Simulation summary

layered hexagonal (held flat) ZnO with Li on 4.17% of the cation sites and Sc on 4.17% of the cation sites, stress-free, one quasi-random Zn44Li2Sc2O48 cell
functional: HSE06 on r2SCAN+rVV10 geometries
remark: not checked against measurements
total energy difference with respect to the wurtzite phase: 101.8 meV per formula unit

zinc blende Al0.75Sc0.25N with Ca on 4.17% of the cation sites and O on 4.17% of the anion sites, stress-free, one quasi-random Al34Sc12Ca2N46O2 cell
functional: HSE06 on r2SCAN+rVV10 geometries
remark: not checked against measurements
total energy difference with respect to the wurtzite phase: 120.4 meV per formula unit

layered hexagonal GaN alloyed with Mg and Ta (8.33% and 4.17% of the cation sublattice, respectively), flat layers imposed, fully relaxed, single Ga42Mg4Ta2N48 SQS
functional: HSE06 on r2SCAN+rVV10 geometries
remark: not checked against measurements
total energy difference with respect to the wurtzite phase: 393.4 meV per formula unit

layered hexagonal AlN alloyed with Li and P (8.33% and 8.33% of the cation sublattice, respectively), flat layers imposed, fully relaxed, single Al40Li4P4N48 SQS
functional: r2SCAN+rVV10
remark: not checked against measurements
total energy difference with respect to the wurtzite phase: 155.6 meV per formula unit

Ca+Hf co-substituted Al0.67Sc0.33N in the zinc blende structure (cation site fractions: Ca 4.17%, Hf 4.17%), fully relaxed, single Al28Sc16Hf2Ca2N48 SQS
functional: r2SCAN+rVV10
remark: not checked against measurements
total energy difference with respect to the wurtzite phase: 125.3 meV per formula unit

iron-doped zinc blende AlN, 4.17 at.% on the cation sublattice, fully relaxed, single Al46Fe2N48 SQS
functional: DFT-r2SCAN
remark: not checked against measurements
total energy difference with respect to the wurtzite phase: 45.0 meV per formula unit

zinc blende ZnO with Li on 25% of the cation sites and Al on 25% of the cation sites, stress-free, one quasi-random Zn24Li12Al12O48 cell
functional: HSE06 on r2SCAN+rVV10 geometries
remark: not checked against measurements
total energy difference with respect to the wurtzite phase: 13.9 meV per formula unit

layered hexagonal AlN alloyed with Sr and Hf (4.17% and 4.17% of the cation sublattice, respectively), flat layers imposed, fully relaxed, single Al44Sr2Hf2N48 SQS
functional: DFT-r2SCAN
remark: not checked against measurements
total energy difference with respect to the wurtzite phase: 246.2 meV per formula unit

NaCl-type AlN with 12.5% Ga and 12.5% Lu substitution on the cation sublattice, fully relaxed, single Al36Ga6Lu6N48 SQS
functional: r2SCAN+rVV10
remark: this method missed its lab check
total energy difference with respect to the wurtzite phase: 363.1 meV per formula unit

NaCl-type Al0.67Sc0.33N with 2.08% Mg and 2.08% Si substitution on the cation sublattice, fully relaxed, single Al30Sc16SiMgN48 SQS
functional: HSE06 on r2SCAN+rVV10 geometries
remark: the same calculation in r2SCAN+rVV10 missed its lab check
total energy difference with respect to the wurtzite phase: 115.6 meV per formula unit

rock salt AlN with Sr on 8.33% of the cation sites and Ti on 8.33% of the cation sites, stress-free, one quasi-random Al40Sr4Ti4N48 cell
functional: DFT-r2SCAN
remark: the same calculation in r2SCAN+rVV10 missed its lab check
total energy difference with respect to the wurtzite phase: 419.3 meV per formula unit

layered hexagonal GaN alloyed with Be and Zr (8.33% and 8.33% of the cation sublattice, respectively), flat layers imposed, fully relaxed, single Ga40Be4Zr4N48 SQS
functional: DFT-PBEsol
remark: not checked against measurements
total energy difference with respect to the wurtzite phase: 344.3 meV per formula unit

NaCl-type Al0.75Sc0.25N with 4.17% Zn and 4.17% Zr substitution on the cation sublattice, fully relaxed, single Al32Sc12Zr2Zn2N48 SQS
functional: HSE06 on r2SCAN+rVV10 geometries
remark: the same calculation in r2SCAN+rVV10 missed its lab check
total energy difference with respect to the wurtzite phase: 158.6 meV per formula unit

NaCl-type GaN with 25% Mg and 25% Sn substitution on the cation sublattice, fully relaxed, single Ga24Mg12Sn12N48 SQS
functional: DFT (LDA)
remark: the same calculation in r2SCAN+rVV10 missed its lab check
total energy difference with respect to the wurtzite phase: 379.2 meV per formula unit

layered hexagonal GaN alloyed with Li and Si (12.5% and 25% of the cation sublattice, respectively), flat layers imposed, fully relaxed, single Ga30Si12Li6N48 SQS
functional: HSE06 on r2SCAN+rVV10 geometries
remark: not checked against measurements
total energy difference with respect to the wurtzite phase: 410.4 meV per formula unit

NaCl-type GaN with 16.7% Mg and 16.7% Sn substitution on the cation sublattice, fully relaxed, single Ga32Mg8Sn8N48 SQS
functional: HSE06 on r2SCAN+rVV10 geometries
remark: the same calculation in r2SCAN+rVV10 missed its lab check
total energy difference with respect to the wurtzite phase: 621.0 meV per formula unit

zinc-blende phase of AlN in which calcium substitution for 12.5% of the cations is compensated by vacancies on 4.17% of the nitrogen sublattice, fully relaxed, single Al42Ca6N46 SQS
functional: r2SCAN+rVV10
remark: not checked against measurements
total energy difference with respect to the wurtzite phase: 110.9 meV per formula unit

rock salt ZnO with Y on 8.33% of the cation sites and compensating vacancies on 4.17% of the cation sites, stress-free, one quasi-random Zn42Y4O48 cell
functional: DFT (LDA)
remark: the same calculation in r2SCAN+rVV10 missed its lab check
total energy difference with respect to the wurtzite phase: 127.5 meV per formula unit

antimony-doped zinc blende AlN, 4.17 at.% on the cation sublattice, fully relaxed, single Al46Sb2N48 SQS
functional: DFT (LDA)
remark: not checked against measurements
total energy difference with respect to the wurtzite phase: 48.7 meV per formula unit

NaCl-type Al0.67Sc0.33N with 8.33% Ca and 8.33% Si substitution on the cation sublattice, fully relaxed, single Al24Sc16Si4Ca4N48 SQS
functional: DFT (LDA)
remark: the same calculation in r2SCAN+rVV10 missed its lab check
total energy difference with respect to the wurtzite phase: 75.4 meV per formula unit

rocksalt-structured GaN with substitutional Cr at a cation fraction of 8.33%, fully relaxed, single Ga44Cr4N48 SQS
functional: DFT-PBEsol
remark: the same calculation in r2SCAN+rVV10 missed its lab check; an electronic state is unsure
total energy difference with respect to the wurtzite phase: 670.6 meV per formula unit

layered hexagonal (held flat) Zn0.67Mg0.33O with Se on 4.17% of the anion sites, stress-free, one quasi-random Zn32Mg16O46Se2 cell
functional: r2SCAN+rVV10
remark: not checked against measurements
total energy difference with respect to the wurtzite phase: 77.7 meV per formula unit

NaCl-type GaN with 8.33% Mg and 8.33% Sn substitution on the cation sublattice, fully relaxed, single Ga40Mg4Sn4N48 SQS
functional: HSE06 on r2SCAN+rVV10 geometries
remark: the same calculation in r2SCAN+rVV10 missed its lab check
total energy difference with respect to the wurtzite phase: 775.7 meV per formula unit

zinc blende AlN with Y on 25% of the cation sites, stress-free, one quasi-random Al36Y12N48 cell
functional: r2SCAN+rVV10
remark: not checked against measurements
total energy difference with respect to the wurtzite phase: 14.7 meV per formula unit